First-principles data

## Zr2MnRh (P4/mmm), (110) face, slab thickness = 9.0 Å
DFT (r2SCAN) results
remark: doubtful
density of states within about 0.2 eV of the Fermi level: 0.733 states/eV per atom